First-principles data

Calculations on orthorhombic MgZn$_{2}$O$_{3}$ [#36] with the study of doping limits (r2SCAN, against HSE06's band edges) yield a p-type doping limit above the valence-band top of 0.13 eV and a n-type doping limit below the conduction-band bottom of -1.29 eV.

Calculations on rhombohedral ordered GaSe$_{0.5}$S$_{0.5}$ [#160] with the study of doping limits (r2SCAN+rVV10, against HSE06's band edges) yield a p-type doping limit above the valence-band top of -0.64 eV, a n-type doping limit below the conduction-band bottom of -0.09 eV and a higher doping limit of -0.09 eV.

Calculations on Mg3Si2Te6 [P-31c] with the study of doping limits (r2SCAN, against HSE06's band edges) yield a p-type doping limit above the valence-band top of 0.45 eV, a n-type doping limit below the conduction-band bottom of 0.78 eV and a lower doping limit of 0.45 eV.

Calculations on Cs4PbSnGe2 [I-4] with the study of doping limits (r2SCAN+rVV10, against HSE06's band edges) yield a p-type doping limit above the valence-band top of -0.52 eV and a n-type doping limit below the conduction-band bottom of -0.46 eV.